LiBaMgGaSiN4 (space group I-4) / TASK / calculated difference between the minimum direct gap and the fundamental gap with the TASK functional: 0.00 eV
double perovskite Ba2MgO6W (space group No. 225) / TASK / calculated difference between the minimum direct gap and the fundamental gap with the TASK functional: 0.05 eV
AlPt2SbTi2 (space group No. 115) / TASK / calculated difference between the minimum direct gap and the fundamental gap with the TASK functional: 0.07 eV
SiB5CP5 (space group P3m1) / TASK / calculated difference between the minimum direct gap and the fundamental gap with the TASK functional: 1.93 eV
AcAlO6SrTi (space group No. 129) / TASK / calculated difference between the minimum direct gap and the fundamental gap with the TASK functional: 0.00 eV
BF7Sn2 (space group No. 62) / TASK / calculated difference between the minimum direct gap and the fundamental gap with the TASK functional: 0.00 eV
AlBe2CuMgO5 (space group No. 160) / TASK / calculated difference between the minimum direct gap and the fundamental gap with the TASK functional: 0.03 eV
Ga2MgO7Sc2 (space group No. 186) / TASK / calculated difference between the minimum direct gap and the fundamental gap with the TASK functional: 0.07 eV